Simulation summary

With r²SCAN+rVV10, we obtain for CrBiBPTe6 in P-1, no. 2 a computed band gap of 0.72 eV. With HSE06 hybrid DFT, we obtain for Na2AgSiO4 in P4/nmm a computed band gap of 1.85 eV. With r2SCAN meta-GGA, we obtain for PtMnLi in P4/mmm, no. 123 a computed band gap of 0.00 eV. With HSE06 hybrid DFT, we obtain for Be2CoH5 in I4, no. 79 a computed band gap of 0.27 eV. Calculations on Zr3ScN5 in Cmcm, no. 63 (without spin polarization) with r2SCAN meta-GGA yield a computed band gap of 0.11 eV. Calculations on Pt5Ta4Ge5 in Cc, no. 9 with HSE06 hybrid DFT yield a computed band gap of 1.47 eV. With HSE06 hybrid DFT, we obtain for CaV2O6 in Pbcn a computed band gap of 3.85 eV. Calculations on PdSiS3 in Pmma, no. 51 with HSE06 with spin-orbit coupling yield a computed band gap of 1.30 eV. Calculations on Ag2GeO3 in Cmc21 with DD-r²SCANH with spin-orbit coupling yield a computed band gap of 1.64 eV. In the lab, Ag2GeO3 (phase not stated) shows a band gap of 1.8 eV. Calculations on AlTa3N6 in C2/m with r²SCAN+rVV10 yield a computed band gap of 1.62 eV. With r2SCAN meta-GGA, we obtain for BeCN2 in Cmc21, no. 36 a computed band gap of 2.12 eV. Calculations on NiFeMn2B4 in Pmma, no. 51 with r2SCAN meta-GGA yield a computed band gap of 0.00 eV. With HSE06 hybrid DFT, we obtain for BiSbCl8 in Pnma a computed band gap of 2.60 eV. With r²SCAN+rVV10, we obtain for ThCu5Sb3 in Cmcm a computed band gap of 0.00 eV. With r2SCAN meta-GGA, we obtain for Ni7Co in P-6m2, no. 187 a computed band gap of 0.00 eV. Calculations on Hf2ScN in Immm, no. 71 with r2SCAN meta-GGA yield a computed band gap of 0.00 eV.